First-principles data

Formula & Case & Method & Remark & Result \\
\hline
gaseous CoCp(thf) & name: (cyclopentadienyl)(tetrahydrofuran)cobalt & G0W0@ωB97X-D3(BJ)//ωB97X-D3(BJ) & not checked against measurements & binding energy of occupied level 13, counted from the highest, with levels of like energy grouped 12.6 eV; binding energy of occupied level 14, counted from the highest, with levels of like energy grouped 12.8 eV; binding energy of occupied level 15, counted from the highest, with levels of like energy grouped 12.8 eV; binding energy of occupied level 16, counted from the highest, with levels of like energy grouped 12.9 eV; binding energy of occupied level 17, counted from the highest, with levels of like energy grouped 13.0 eV; binding energy of occupied level 18, counted from the highest, with levels of like energy grouped 13.4 eV \\
Si (Fd-3m) with V on 1.56% of the Si sites (7.7×10²⁰ cm⁻³) & periodic array of neutral dopants, at the undoped r2SCAN lattice, no spin-orbit coupling & r2SCAN & not checked against measurements; its carriers are neither clearly free nor bound & shift of the lowest majority-spin component of the split CBM relative to the undoped CBM 0.077 eV; spectral weight of the lowest majority-spin level of the split conduction band minimum 77 %; change in energy on doping of the second-lowest component of the split majority-spin conduction band edge 0.520 eV; spectral weight of the second-lowest level into which the conduction band edge splits, majority spin 7 % \\